Simulation summary

[PBEsol on HSE06 geometries] ferroelectric orthorhombic HfO2, hafnium-site tantalum next to hafnium-site scandium (Ta_Hf–Sc_Hf), charge -1, spin 1/2, about C1 symmetry, nucleus: Sc with 7 O at 2.12 to 2.34 Å, part of the defect, 3.67 Å from the atom with the most spin (remark: transition-metal guests' couplings missed their lab check; the electron may be partly the host's own): a_iso(⁴⁵Sc) = 0.47 MHz, anisotropic hyperfine constant b of ⁴⁵Sc (A∥ = a + 2b) = 0.46 MHz